Simulation summary

Q: What does PBEsol on HSE06 geometries give for the Al_Hf–Ta_Hf complex in ferroelectric orthorhombic HfO₂ (charge -1, spin 1/2, about C1 symmetry, nucleus: Al with 6 O at 1.89 to 2.10 Å, part of the defect, 3.73 Å from the atom with the most spin) (remark: the electron may be partly the host's own; the sign means little, as η is near 1)?
A: The quadrupole coupling eQVzz/h of ²⁷Al is 2.22 MHz.

Q: What does r2SCAN molecular dynamics give for the recoil ejection of SiBr from the surface of H-passivated Si(100)-2×1 (one H on every dimer atom) after H-to-Br exchange at an areal density of 1.7 nm⁻² (kick along the outward normal to the group SiBr as a whole, which has 3 Si-Si bonds to the surface and whose Si lies 2.08 Å below the highest atom, 1.18 nm² cell at 0 K, one trajectory after a recoil of 19.06 eV, the departing fragment being the kicked atoms with any ligands that hung on them, less any that have broken away)?
A: The rise of the departing fragment (at 9.02 fs) is 0.52 Å, the rise of the departing fragment (at 18.4 fs) is 1.04 Å, the rise of the departing fragment (at 28.02 fs) is 1.53 Å, the rise of the departing fragment (at 37.97 fs) is 2.02 Å, the rise of the departing fragment (at 50.03 fs) is 2.57 Å and the rise of the departing fragment (at 60.82 fs) is 3.04 Å.

Q: What does DFT (r2SCAN) give for a Brᵢ center in cubic Pd in Fm3̄m (at 1 bar Br₂, assuming no compound formation) (remark: not checked against measurements; run without spin, though r2SCAN would give the crystal moments; the small cell strains the interstitial, raising its energy)?
A: The log10 of the solubility in Br atoms per host atom (100 °C) is -58.7, the log10 of the solubility in Br atoms per host atom (400 °C) is -34.8 and the log10 of the solubility in Br atoms per host atom (800 °C) is -23.6.

Task: estimate the ωB97X-V result for the association complex formed by WHCl₄ and BH₃ in the gas phase before they exchange ligands to yield WH₂Cl₃ and BH₂Cl (doublet spin state).
Answer: B-Cl distance (bond that the reaction forms) 3.24 Å and B-Cl Mayer bond order (bond that the reaction forms) 0.00

Q: What does rev-vdW-DF2//r2SCAN+rVV10 give for the reaction ZnEt2 → ZnEt* + Et* (dissociative adsorption) on pristine Ti(0001) surface (1.19 nm² slab cell) (remark: not checked against measurements; its electronic state is in doubt; may bind too weakly, as it quenches the slab's magnetism in r2SCAN+rVV10; r2SCAN+rVV10's magnetism here may be an artefact)?
A: The adsorption energy before reaction (negative if bound) is -2.26 eV.

Task: estimate the HSE06-D3(BJ)//r2SCAN+rVV10 result for the reaction Si2H6(g) + H* → Si2H5* + H2(g) (exchange with a surface group; the molecule's Si atom gives one of its own H atoms to the leaving group, and takes the surface's) at a surface Ge atom on H-passivated Ge(001)-(2×1) (2.56 nm² slab cell) (remark: not checked against measurements).
Answer: activation barrier (from the adsorbed state) 2.26 eV, transition-state energy (relative to the separated reactants) 1.70 eV, reverse barrier (from the adsorbed products) 2.41 eV and overall barrier (largest rise from any state to a later one, desorption included) 2.26 eV

Q: What does r2SCAN+rVV10 give for the reaction O-H* + SiH3(NiPr2) → O-SiH3* + HNiPr2 (first ligand exchange) on chlorinated α-Al2O3(0001), with 5.1 terminal Cl and 5.1 bridging OH per nm² (1.37 nm² cell)?
A: The zero-point correction to the adsorption energy before reaction is 0.01 eV and the zero-point correction to the reaction energy (from the separated reactants to the separated products) is 0.03 eV.

Q: What does r2SCAN+rVV10 give for the polar o-phase of ZrO₂ (Pca2₁) ((101) film, biaxial strain ε = -3%, uniform switching, oxygen passing through the cation planes via the Pbcm structure) (remark: this method missed its lab check; real films switch at far lower fields)?
A: The intrinsic coercive field from the path's steepest slope (forward) is 10.7 MV/cm and the intrinsic coercive field from the path's steepest slope (backward) is 10.7 MV/cm.

Task: estimate the r2SCAN with HSE06 band edges result for Ag on Dy's site in C-type Dy2O3 (on the 8a site with 6 O neighbours at a mean 2.28 Å) (remark: such peaks were too low in GaN).
Answer: emission peak if radiative (electron capture at charge -1) 1.76 eV

Task: estimate the ωB97X-D3(BJ) result for the transition state of the gas-phase ligand exchange PtF6 + SiCl4 → PtClF5 + SiCl3F (triplet path, step 2 of 2).
Answer: magnitude of the imaginary frequency 108 cm-1, total Hirshfeld charge on the first reactant's atoms -0.24 e and net spin population on the first reactant's atoms 1.06

Q: What does DFT (r2SCAN) give for Cd impurity in cubic CoSi₂ in Fm3̄m (Δμi ≤ 0 and vacancy E_f ≥ 0 as the only bounds on the rich limits, no limits from other compounds) (remark: this method missed its lab check; this route is in doubt)?
A: The equilibrium activation energy of diffusion by Si vacancies, from its most stable site (Co-rich) is 2.58 eV and the equilibrium activation energy of diffusion by Si vacancies, from its most stable site (Si-rich) is 3.31 eV.

Q: What does PBEsol on HSE06 geometries give for the S_N–V_Ga complex in GaN (charge -1, spin 1/2, about C1 symmetry, nucleus: Ga with 3 N at 1.92 to 1.94 Å and 1 S at 2.27 Å, 5.27 Å from the atom with the most spin) (remark: the isotropic part lacks core polarization)?
A: The isotropic ⁶⁹Ga hyperfine coupling a is 9.37 MHz and the axial ⁶⁹Ga hyperfine coupling b (A∥ = a + 2b) is 2.67 MHz.

Task: estimate the RPBE//rev-vdW-DF2 result for the conversion of adsorbed 1,3-cyclohexadiene into cyclo[CH₂CHCHCHCHCH]* and H* on Mo(110) precovered with 10.7 O/nm² (1.12 nm² cell, chd: 1,3-cyclohexadiene) (remark: the layer has a lower arrangement that the search missed; the layer rearranges into a higher form than its reference, and a lower one may exist).
Answer: energy of the transition state less that on the clean surface, both relative to the gas 1.01 eV

Task: estimate the r2SCAN-D4//rev-vdW-DF2 result for Ru(F6-acac)3 in the solid state (molecular crystal, space group P21/c, Z = 4 in the primitive cell, hypothetical structure based on the Cr analogue) (remark: the same calculation in rev-vdW-DF2 missed its lab check on differences between like compounds).
Answer: static sublimation energy (no vibrations) 127.4 kJ/mol, sublimation enthalpy at 298 K (estimated as the static energy minus 2RT) 122.5 kJ/mol and D4 dispersion part of the static sublimation energy 79.5 kJ/mol

Q: What does HSE06-D3(BJ)//r2SCAN+rVV10 with a CCSD(T) cluster correction give for the reaction O-P(NMe2)2* + H2O → O-P(NMe2)(OH)* + HNMe2 (co-reactant's ligand exchange; following O-H* + P(NMe2)3 → O-P(NMe2)2* + HNMe2; the grafted P is bonded to one O of the surface) on SiO₂(101) (α-cristobalite, 4.9 single silanols/nm²) (periodic cell with a 1.63 nm² cross section) (remark: r2SCAN+rVV10 missed its lab check on barriers; a higher saddle may lie on the way; a lower path may exist)?
A: The activation barrier (from the adsorbed state) is 1.91 eV, the transition-state energy (relative to the separated reactants) is 1.15 eV and the reverse barrier (from the adsorbed products) is 1.86 eV.

Q: What does rev-vdW-DF2 give for the surface step SiCl₃OCH(CH₃)₂* → CH₃CH(CH₃)O* + SiCl₃* on silicon/titanium-terminated C54-TiSi₂(131), cell axes a < b < c (remark: this method missed its lab check; the path may rise further; a lower path, on which other bonds change too, may exist; only an estimate, as no saddle converged; further bonds break past the saddle)?
A: The activation barrier from the adsorbed reactant is 0.86 eV and the energy of the transition state relative to the gas-phase reactant is -0.33 eV.